{"compound": "reaction Ru(C2H5)Cp(CO)2(g) + 2 CH3CH2OH(g) → Ru(s) + 2 CH3CHO(g) + 7/2 C2H4(g) + 2 CO(g)", "method": "CCSD(T) with measured sublimation enthalpies", "reaction enthalpy at 298 K [eV]": 3.32}
{"compound": "amorphous HfO2 film surface with an areal OH density of 6.7/nm²", "system": "(cyclopentadienyl)tris(dimethylamido)hafnium adsorbed on a full inhibitor layer of isopropanol (bound by iPrOH + OH* → C3H7O* + H2O; 5.0 per nm²), less one molecule per cell,, cell footprint 1.19 nm²", "method": "r2SCAN+rVV10", "remark": "one patch of a glass that a learned potential made", "shortest distance from the molecule's H to an inhibitor's H [Å]": 2.09, "height of the precursor's Hf above the undisturbed layer's top heavy atom [Å]": 2.1, "net Bader charge of the adsorbed molecule [e]": 0.01}
{"compound": "WOCl4", "space_group": "I4", "method": "optB88-vdW//rev-vdW-DF2", "remark": "not checked against measurements; has imaginary modes", "formation energy (from solid W and O₂ gas and Cl₂ gas) [eV per atom]": -1.45}
{"compound": "the gas-phase dissociation RhH(PF3)4 → RhH(PF3)3 + PF3", "method": "B2GP-PLYP-D3(BJ)//ωB97X-D3(BJ)", "remark": "not checked against measurements", "bond dissociation energy at 0 K [eV]": 1.53}